WAl in #221 was studied in DFT-PBEsol, where its density of states within about 0.4 eV of the Fermi energy equals 1.093 states/eV per atom, its directionally averaged bare plasma frequency equals 7.665 eV, its orientationally averaged ρλ figure of merit equals 5.073 10⁻¹⁶ Ω m² and its energy difference ΔE with respect to the P4/nmm phase equals 441.6 meV/atom.

SrCa2PbTe3Se in #6 was studied in GLLB-SC (remark: doubtful), where its electron effective mass equals 0.32 m₀.

Within DFT (LDA), chalcopyrite ZnGeSb2 in I-42d is found to have a lowest q = 0 optical phonon frequency ν_opt (minus sign if imaginary) of 51.67 cm⁻¹.

Within DFT-PBEsol, NiZnGa in #38 is found to have a Debye temperature (elastic) of 380.6 K.